Computed values

[TASK on r2SCAN geometries] GaAlAs2 (P-4m2) with C on 3.12% of the Ga sites (3.4×10²⁰ cm⁻³), ordered alloy, periodic array of neutral dopants, at the undoped r2SCAN lattice, no spin-orbit coupling (remark: not checked against measurements): Γ-valley offset from the conduction band edge in the undoped material = 0.161 eV, energy of the conduction-band valley on the Γ→M line at 0.94 of its length relative to the CB minimum, undoped host = 0.354 eV
[DFT (r2SCAN)] O-substituted GaAlAs2 (P-4m2, 3.12% of As atoms replaced, dopant density 6.8×10²⁰ cm⁻³), chemically ordered alloy, neutral supercell dopants, host r2SCAN lattice constants, m site symmetry, SOC neglected (remark: not checked against measurements; another form is close in energy, and other methods may prefer it): Γ-valley offset from the conduction band edge in the undoped material = 0.074 eV, energy of the conduction-band valley on the Γ→M line at 0.94 of its length relative to the CB minimum, undoped host = 0.304 eV